DFT results

Task: estimate the PET-OMAD-S (machine-learned potential) result for vanadium molybdenum antimonide (VMoSb₄) (space group Cm).
Answer: compression modulus 107 GPa

Task: estimate the DFT (LDA) result for gallium bismuth oxide (GaBiO₄) (space group Cmmm) (remark: doubtful).
Answer: lowest optical phonon frequency at Γ (imaginary shown as negative) 37.96 1/cm

Task: estimate the evGW@r2SCAN result for scandium gallium aluminum nitride (Sc₂GaAlN₄) (space group P2/m) (+2% [100] uniaxial strain) (remark: doubtful: the result may have an error that comes from the set-up or the analysis).
Answer: computed energy band gap 2.77 eV

Q: What does revTPSS give for copper mercury gallium sulfide (CuHg₂GaS₄) (space group I4̄) (remark: doubtful: it includes the strain energy of another functional's geometry)?
A: The E_form is -0.29 eV/atom.

Q: What does LAK give for BaAg₂Zn intermetallic (space group R3̄m)?
A: The atomic volume is 28.6 Å³ per atom.

Task: estimate the DFT (LDA) result for PdNi2Al (space group P4/mmm) (at 5 GPa).
Answer: total magnetic moment per atom 0.03 Bohr magnetons per atom

Q: What does DFT (PBEsol) give for Ca₂Na₂SeTeF₂ (space group P4mm)?
A: The static dielectric constant κ is 15.9.

Q: What does hybrid DFT (HSE06) give for silver calcium tin selenide (Ag₂CaSnSe₄) (space group I4̄2m)?
A: The E_form is -0.75 eV/atom.

Task: estimate the hybrid DFT (HSE06) result for BaZnIn (space group C2/m).
Answer: DOS within ~0.2 eV of EF 0.578 states/eV per atom

Task: estimate the PET-OMAD-S (machine-learned potential) result for aluminum gallium selenide (AlGaSe₅) (space group I4̄) (at a pressure of 1 GPa).
Answer: atomic volume 22.8 Å³ per atom

Q: What does DFT (PBEsol) give for Ba₂Ag₃Ga intermetallic (space group Pmm2)?
A: The atomic volume is 27.8 Å³ per atom.

Q: What does MACE-MPA-0 (machine-learned potential) give for IrNiSi2 (space group Pmc21)?
A: The E_form is -0.59 eV/atom.

Q: What does DD-RSH-CAM give for Mg₂InSbN₄ (space group Pmn2₁)?
A: The computed energy band gap is 2.69 eV.

Q: What does DFT (PBEsol) give for strontium lead phosphide (SrPbP) (space group P4/nmm) (at a pressure of 1.5 GPa)?
A: The atomic volume is 28.1 Å³ per atom.

Task: estimate the DFT (PBEsol) result for Hf₂AuAg₃ intermetallic (space group P4mm) (remark: without LO-TO splitting).
Answer: ω_max(Γ) 165 1/cm

Task: estimate the optB86b-vdW result for LaLu3N2Se2F2 (space group Cm) (+1% biaxial strain in the (010) plane).
Answer: computed lowest direct band-gap energy E_dir 1.739 eV

Task: estimate the MVS result for YAgSeS (space group Cm).
Answer: electron effective mass m* 0.80 m₀

Q: What does hybrid DFT (HSE06) give for WMnAl (space group I4mm)?
A: The lowest optical phonon frequency at Γ (imaginary shown as negative) is 213.6 1/cm.

Q: What does DFT (r2SCAN) give for IrPdCuGa intermetallic (space group F4̄3m) (ε_biax = +2% in the (001) plane)?
A: The crystallographic density Dx is 13.14 g/cm³, the avg. NN distance rNN is 2.609 Å, the shortest Cu–X distance (X in the first shell) is 2.609 Å, the maximum distance from Cu to its first-shell neighbors is 2.609 Å and the strain along the (001) plane normal is -2.526 %.

Task: estimate the hybrid DFT (HSE06) result for FeSn₂ intermetallic (space group P4/mmm).
Answer: total magnetic moment per atom 0.79 Bohr magnetons per atom

Task: estimate the PET-OMAD-S (machine-learned potential) result for scandium indium aluminum nitride (Sc₂InAl₃N₆) (space group P3̄m1) ((0001) plane strained biaxially by +1.6%, remaining dimensions unchanged).
Answer: E(ε) − E(0) 8.879 meV/atom and mean biaxial stress (tension positive) 8.641 GPa

Task: estimate the BEEF-vdW result for BaLa₂Ru intermetallic (space group R3m).
Answer: DOS within ~0.2 eV of EF 0.800 states/eV per atom and ⟨vF⟩ 2.513 10⁵ m/s

Task: estimate the DFT (PBEsol) result for Nb₃Fe₂Pd intermetallic (space group P4/mmm).
Answer: total magnetic moment per atom 0.06 Bohr magnetons per atom

Q: What does r2SCAN-L give for Mg₃Sc₂Os intermetallic (space group P4/mmm)?
A: The E_form is -0.27 eV/atom.

Task: estimate the PET-OMat-S+D3(BJ) (machine-learned potential) result for In₄P₃Sb (space group P4̄3m).
Answer: Hill-averaged shear modulus GH 26.80 GPa, E_Hill 69.29 GPa, C11 78.65 GPa, C12 44.23 GPa, C44 36.06 GPa and Poisson's ratio (Hill) 0.293

Q: What does DFT (PBEsol) give for CuBOSe (space group Cc) (at a pressure of 3 GPa)?
A: The lowest optical phonon frequency at Γ (imaginary shown as negative) is 45.27 1/cm, the one-third of the trace of the high-frequency dielectric tensor is 8.678 and the long-wavelength index of refraction (isotropic average) is 2.946.

Task: estimate the DFT (PBEsol) result for lead telluride (PbTe) (space group P6₃/mmc) (+0.8% [112̄0] uniaxial strain) (remark: doubtful: the smearing may have much effect on the result).
Answer: lowest optical phonon frequency at Γ (imaginary shown as negative) 32.66 1/cm

Q: What does SevenNet-l3i5 (machine-learned potential) give for W₄Nb₇Mo intermetallic (space group I4/mmm) (in the Ta₄Nb₇Mo lattice) (remark: without LO-TO splitting)?
A: The ω_max(Γ) is 186 1/cm.

Task: estimate the DFT (PBEsol) result for cesium potassium gold antimonide (CsK₃Au₂Sb₂) (space group Pm) (remark: doubtful).
Answer: static dielectric constant κ 13.7

Q: What does DFT (r2SCAN) give for yttrium scandium aluminum silicide (YSc₃Al₄Si₄) (space group Cm)?
A: The computed energy band gap is 0.00 eV.

Q: What does MS0 give for Hf₅Ta₃V₄ intermetallic (space group I4mm)?
A: The atomic volume is 17.7 Å³ per atom.

Task: estimate the r2SCAN+D3(BJ) result for CuPN2 (space group I-42d) (-2.4% biaxial strain in the (110) plane) (remark: without LO-TO splitting).
Answer: ω_max(Γ) 1062 1/cm